Computed values

compound & space group & system & functional & monolayer VBM Mg(s) fraction [%] & B s contribution to the monolayer conduction band minimum [%] & B p-orbital character of the CBM in the freestanding monolayer [%] & F s contribution to the monolayer conduction band minimum [%] & F p-orbital character of the CBM in the freestanding monolayer [%] & H s contribution to the monolayer conduction band minimum [%] \\
\hline
rhombohedral Mg$_2$BH$_4$F$_3$ & R$\bar{3}$ & orbitals: B F H Mg & r2SCAN+rVV10 & 0.0 & 3 & 2 & 18 & 1 & 1 \\